Simulation summary

Crystal	Symmetry	System	Functional	Remark	Formation energy [eV]
rhombohedral Hf₄C₃S	R3̄m	v_Hf[0] center (3-fold site), 32-atom cell, from the pure elements	MACE-MPA-0 (machine-learned potential)	-	3.6
trigonal BaPb₂S₃	P3̄m1	v_Pb[0] center, 24-atom cell, from the pure elements	optB86b-vdW	doubtful: it includes the strain energy of another functional's geometry	3.2
tetragonal BaMgAu₂Ga	I4̄m2	v_Au[0] center, 25-atom cell, from the pure elements	PET-OMAD-S (machine-learned potential)	-	1.4
tetragonal HfZrN₂O	I4mm	v_Zr[0] center, 25-atom cell, from the pure elements	r2SCAN+D3(BJ)	-	14.5
trigonal Hf₆GeAs₂	P31m	v_As[0] center, 27-atom cell, from the pure elements	SevenNet-0 (machine-learned potential)	-	3.4
trigonal Cr₃WMo₂C₆	P3m1	v_C[0] center (site 2 of 6), 48-atom cell, from the pure elements	DFT-HSE06	doubtful: it includes the strain energy of another functional's geometry	2.2
trigonal Ir₃RhAl₆	P3m1	v_Al[0] center (site 1 of 6), 30-atom cell, from the pure elements	OFR2	-	3.3
monoclinic ordered In₀.₅Al₀.₅I₂	P2₁/m	Inᵢ[0] center, 24-atom cell, from the pure elements	r2SCAN+rVV10	doubtful	1.6
tetragonal TaMo₂	P4/mmm	v_Mo[0] center (next to 10 Mo and 4 Ta), 24-atom cell, Ta-rich	DFT-PBEsol	-	3.5
Sb₂AsS₂	-	S_Sb[0] center (3-fold site) in a sheet, 30-atom cell, from the pure elements	DFT-PBEsol	-	1.0
monoclinic TaSi₇C₈	Cm	v_Si[0] center (site 6 of 7), 32-atom cell, from the pure elements	r2SCAN+SOC	-	5.4
tetragonal Y₂ScZn	P4mm	v_Sc[0] center, 32-atom cell, from the pure elements	N12	doubtful: it includes the strain energy of another functional's geometry	2.2